At the r²SCAN level, monoclinic TiGeO4(110) surface in C2/m (7.0 Å film) shows an electron affinity of 4.70 eV.
At the r²SCAN level, tetragonal GaIn2AsSb2(100) surface in I-4m2 (8.8 Å film) shows an electron affinity of 3.94 eV.
At the GGA-PBEsol level, monoclinic indium aluminum antimonide InAl2Sb3(100) surface in C2 (6.7 Å film) shows an electron affinity of 4.79 eV.
At the HSE level, trigonal Al4PAsSb2(11-20) surface in P3m1 (6.2 Å film) shows an electron affinity of 4.30 eV.
According to HSE, α-cristobalite silica(001) surface (7.0 Å film) has an electron affinity of 3.90 eV. In experiments on SiO2 (amorphous), the electron affinity is 0.9 eV (298 K).
At the HSE level, monoclinic calcium tungstate(010) surface in P2/c (11.5 Å film) shows an electron affinity of 2.89 eV.
At the LDA level, As-site Ge (site 2 of 2) in a sheet of arsenic(III) oxide (1 in 8) shows an electron affinity of 5.12 eV.
At the mBEEF level, tetragonal Ag2MgGeTe4(100) surface in I-42m (15.8 Å film) shows an electron affinity of 5.46 eV.
According to r²SCAN, the (100) surface of In3NP2 in Imm2 (7.9 Å film) has an electron affinity of 4.22 eV.
According to BLYP, a (0001) surface slab of germanium nitride (about 8 Å thick, with Sb for the outermost N) has an electron affinity of 4.20 eV.
According to r²SCAN+rVV10, rhombohedral CsO3Cl(11-20) surface in R3m (6.3 Å film) has an electron affinity of 0.61 eV.
At the rVV10 level, an isolated sheet of orthorhombic astatine in Cmce (2 layers) shows an electron affinity of 5.18 eV.
According to optB88-vdW, an isolated sheet of monoclinic zirconium tin platinum sulfide ZrSnPtS6 in Cm (1 layer) has an electron affinity of 5.42 eV.
At the MGGAC level, orthorhombic CdMgSSe(100) surface in Pmn21 (10.4 Å film) shows an electron affinity of 3.38 eV.
According to LDA, trigonal lithium titanium nitride Li2TiN2(11-20) surface in P-3m1 (9.1 Å film) has an electron affinity of 2.61 eV.
At the r²SCAN level, the (010) surface of Rb2Na3Br5 in C2/m (8.9 Å film) shows an electron affinity of 1.58 eV.
At the r²SCAN level, tetragonal Ba4SbTe2Br(100) surface in I4/mmm (13.8 Å film) shows an electron affinity of 2.35 eV.
At the HSE12s level, the (101) surface of LaNbO4 in I41/a (9.7 Å film) shows an electron affinity of 0.94 eV.
According to HSE, hexagonal Y2CS(11-20) surface in P63/mmc (5.5 Å film) has an electron affinity of 2.64 eV.
At the GGA-PBEsol level, an isolated sheet of WSSe shows an electron affinity of 3.68 eV.
According to r²SCAN+rVV10, the (010) surface of V2Ti2O7 in P-1 (15.0 Å film) has an electron affinity of 5.11 eV.
According to r²SCAN, monoclinic Cu2MgSiSSe3(010) surface in Cm (7.9 Å film) has an electron affinity of 3.65 eV.
According to GGA-PBEsol, trigonal strontium copper selenide SrCu2Se2(11-20) surface in P-3m1 (8.2 Å film) has an electron affinity of 2.82 eV.
At the HSE level, a sheet of InSb3Se4Te2 (remark: doubtful) shows an electron affinity of 4.79 eV.
According to HSEsol, the (100) surface of alpha-V2O5 in Pmmn (5.3 Å film) has an electron affinity of 5.47 eV. In the lab, V2O5 (Pmmn) shows an electron affinity of 6.46 eV.
At the r²SCAN level, rhombohedral lead cadmium tin sulfide Pb3CdSnS5(11-20) surface in R3m (4.1 Å film) shows an electron affinity of 2.97 eV.
According to HSE, rhombohedral Ga4BP4Sb(11-20) surface in R3m (3.8 Å film) has an electron affinity of 3.72 eV.
At the GGA-PBEsol level, a sheet of InSbSe (remark: doubtful) shows an electron affinity of 3.84 eV.
According to r²SCAN, the (110) surface of Ra2CaWO6 in Fm-3m (6.0 Å film) has an electron affinity of 2.09 eV.
According to LDA, rhombohedral SnGe3S2Se2(11-20) surface in R3m (3.9 Å film) has an electron affinity of 4.00 eV.
At the HSEsol level, an isolated sheet of orthorhombic Sc2S2BrI in Pmm2 (1 layer) (remark: doubtful) shows an electron affinity of 4.01 eV.
At the TASK level, an isolated sheet of monoclinic Pt2ZrS2Se4 in Cm (4 layers) (remark: doubtful) shows an electron affinity of 4.86 eV.